r2SCAN gives a neutral calcium vacancy in AlPd3Ca2 (R-3m, rhombohedral) (Ca-rich conditions) an E_f of 1.3 eV.

r2SCAN predicts that Ga4As2O9 (Pbam, orthorhombic) has a static εr of 12.

HSE06 gives Ba3Si6O9N4 (P3, trigonal) a ΔHf of -2.5 eV per atom.

r2SCAN predicts that the BiHgSb(0001) surface (P3m1, trigonal) has a surface energy σ of 0.2 J/m².

r2SCAN gives AlY2Si2 (Immm, orthorhombic) a ΔHf of -0.8 eV per atom.

r²SCAN+U+rVV10 gives Fe2(C2O4)(HPO4)2·2H2O (P-1) a ρ of 2.70 g cm⁻³ and an E_hull (compound itself excluded from the hull) of 31 meV/atom.

r2SCAN predicts that the Rh2TaSr(001) surface (P4/mmm, tetragonal) has a surface energy σ of 0.5 J/m².

r²SCAN+rVV10 gives Ta7S12 (C2/m, monoclinic) (remark: the magnetic order is undecided) a net magnetization of 0.0 μ_B/atom.